Calculated properties

## hexagonal ZrTcSi in P-62m, No. 189
r²SCAN results
net magnetic moment μ: 0.00 μ_B/atom

## KAlTe2 in I4/mcm
r²SCAN results
high-frequency relative permittivity: 5.71

## orthorhombic MoRhB in Pnma, No. 62
r²SCAN results
net magnetic moment μ: 0.00 μ_B/atom

## NaNO2 in Imm2
r2SCAN, of the electrons alone, at long wavelengths results
optical index n: 1.479
birefringence magnitude: 0.289
observed: refractive index = 1.415 (mm2, single crystal, at 546 nm, middle principal value, along polar axis X2)

## tetragonal Ti₂Ni₂In in P4/mbm, No. 127
r2SCAN+rVV10 results
net magnetic moment μ: 0.00 μ_B/atom

## tetragonal InSn₂Br₅ in I4/mcm, No. 140
r2SCAN+rVV10 results
remark: or more
largest principal value of the conduction-band effective mass tensor: 50 mₑ

## ZnRe2O8 in P-3m1
r²SCAN results
theoretical density: 5.24 g/cm3
energy relative to competing phases: -107 meV atom⁻¹
crystal binding energy relative to isolated atoms: 5.32 eV/atom
observed: ZnRe2O8 (phase not stated): density = 5.46 g/cm³

## SrCu2As2 in I4/mmm
r2SCAN, for the best-conducting or the mean polarisation results
lowest plasmon energy for the electric field along the most conductive direction or averaged over directions: 14.63 eV

## half-Heusler MgNiSb in F-43m, No. 216
r²SCAN results
r2SCAN electron-phonon resistivity at 300 K in the lowest-resistivity direction: 8.63 μΩ cm
maximum-to-minimum directional resistivity ratio from the r²SCAN functional: 1
phonon contribution to the resistivity at 77 K (Ziman formula, r2SCAN meta-GGA): 1.24 μΩ cm
phonon-limited (1/ρ)(dρ/dT) at T = 300 K from r2SCAN: 0.366 % per K
Drude relaxation time at 300 K (r2SCAN): 16.3 fs
r2SCAN plasma frequency: 5.89 eV

## RbH4Cl5 in I-4
r²SCAN results
mean atomic volume: 23.5 A^3/atom

## LiRhInAl in F-43m
r²SCAN results
net magnetic moment μ: 0.00 μ_B/atom

## trigonal LiTl₂IrCl₆ in P-3m1, No. 164
r2SCAN+rVV10 results
net magnetic moment μ: 0.00 μ_B/atom